Computed values

At the rev-vdW-DF2 level, Al(CH3CH(CH2)CH3)F2 on the Al-terminated Ni2Al3(10-11) surface shows a nearest-neighbor distance from adsorbate Al to surface Al of 2.54 angstrom, a nearest-neighbour F_ads–Al_surf distance of 1.87 angstrom, an intra-adsorbate Al–C bond length of 1.97 angstrom, a r_max(C–C), adsorbate-internal bonds of 1.54 angstrom and an intra-adsorbate Al–F bond length of 1.88 angstrom. According to rev-vdW-DF2, adsorbed AlHI2 on the Al-terminated ZrAl3(110) slab in the D0₂₃ structure has a nearest-neighbor distance from adsorbate Al to surface Al of 2.65 angstrom, a nearest-neighbour Al_ads–Zr_surf distance of 2.79 angstrom, a nearest-neighbour H_ads–Al_surf distance of 1.75 angstrom, a nearest-neighbour I_ads–Al_surf distance of 2.88 angstrom, an intra-adsorbate Al–H bond length of 1.80 angstrom and a longest Al-I bond length in the adsorbate of 2.71 angstrom. According to rev-vdW-DF2, Al(CH3) on the Al/Rh-terminated (110) surface of RhAl at an initial C coverage of 8.9 atoms nm⁻² (surface cell area 1.01 nm²) (remark: the surface itself rearranges; the layer rearranges into a lower form than its reference; may include a further rebuilding of the surface; the layer is metastable) has a nearest-neighbor distance from adsorbate Al to surface Al of 2.69 angstrom, a nearest-neighbour Al_ads–Rh_surf distance of 2.76 angstrom, an intra-adsorbate Al–C bond length of 1.96 angstrom and an intra-adsorbate C–H bond length of 1.10 angstrom.